According to DFT (r2SCAN), a Vac_Ta (q = 0) center (next to 6 Ir, 5 Si, 2 Ta and 2 Zr) in monoclinic ZrTa3Ir4Si4 (zirconium tantalum iridium silicide) in Pm (24-atom host supercell, chemical potentials taken from the elemental phases) has an energy of formation of 3.00 eV. At the DFT (r2SCAN) level, a Vac_Sc (q = 0) center in hexagonal ordered ScP0.5As0.5 in P6_3/mmc (32-atom host supercell, chemical potentials taken from the elemental phases) shows an energy of formation of 6.10 eV. According to vdW-DF3-opt2, a neutral Au-on-Pt antisite in PtAu in P63/mmc (48-atom cell, Pt-rich) (remark: doubtful: it includes the strain energy of another functional's geometry) has an energy of formation of -0.10 eV. According to hybrid DFT (HSE06), a Te_S (q = 0) center (site 2 of 2) in triclinic ordered MoS0.5Se0.75Te0.75 in P1 (24-atom host supercell, chemical potentials taken from the elemental phases) (remark: doubtful: it includes the strain energy of another functional's geometry) has an energy of formation of 1.03 eV. According to DFT (PBEsol), a Vac_S (q = 0) center (4-fold site) in lacunar spinel Nb4GaS8 (26-atom host supercell, chemical potentials taken from the elemental phases) has an energy of formation of 3.01 eV. At the PET-OMAD-S (machine-learned potential) level, a Vac_S (q = 0) center in triclinic ordered PbS0.5Te0.5 in P-1 (32-atom host supercell, chemical potentials taken from the elemental phases) shows an energy of formation of 2.04 eV. At the DFT (LDA) level, a neutral Cl vacancy (site 2 of 2) in K2TlCl3 in Immm (30-atom cell, from the pure elements) (remark: doubtful: it includes the strain energy of another functional's geometry) shows an energy of formation of 4.15 eV. At the DFT (LDA) level, an In_Ba (q = 0) center in rhombohedral Ba-Pd-In compound Ba2Pd3In in R-3m (24-atom host supercell, chemical potentials taken from the elemental phases) (remark: doubtful: it includes the strain energy of another functional's geometry) shows an energy of formation of 0.63 eV. At the PET-OMat-S (machine-learned potential) level, a neutral Sn vacancy in Ni3InSnSe2 in R-3m (28-atom cell, from the pure elements) shows an energy of formation of 1.31 eV. At the hybrid DFT (HSE06) level, an Al_i (q = 0) center in tetragonal Al6PAs5 in P-4m2 (48-atom host supercell, chemical potentials taken from the elemental phases) (remark: doubtful: it includes the strain energy of another functional's geometry) shows an energy of formation of 4.32 eV. According to DFT (r2SCAN), a Vac_Se (q = 0) center (next to 3 Cr) in rhombohedral Cr3GaHfSe8 (chromium gallium hafnium selenide) in R3m (26-atom host supercell, chemical potentials taken from the elemental phases) has an energy of formation of 2.37 eV. According to optB88-vdW, a neutral Al-on-Ru antisite (site 2 of 2) in Ru3CoNi2Al6 in I4/mmm (24-atom cell, from the pure elements) (remark: doubtful: it includes the strain energy of another functional's geometry) has an energy of formation of 2.21 eV. At the hybrid DFT (HSE06) level, a neutral Zr vacancy in MgZrPdCu in F-43m (32-atom cell, from the pure elements) (remark: doubtful: it includes the strain energy of another functional's geometry) shows an energy of formation of 2.38 eV. According to DFT (PBEsol), a Vac_La (q = 0) center (site 1 of 3) in orthorhombic La-Pt-Sn compound La5Pt2Sn in Fmmm (32-atom host supercell, chemical potentials taken from the elemental phases) has an energy of formation of 1.21 eV. According to hybrid DFT (HSE06), a neutral Zn vacancy in WPd6Zn in P4/mmm (32-atom cell, from the pure elements) (remark: doubtful: it includes the strain energy of another functional's geometry) has an energy of formation of 2.43 eV. According to MACE-MPA-0 (machine-learned potential), a Vac_Nb (q = 0) center (site 2 of 2) in rhombohedral ZrNb2N3 (zirconium niobium nitride) in R32 (48-atom host supercell, chemical potentials taken from the elemental phases) has an energy of formation of 1.01 eV.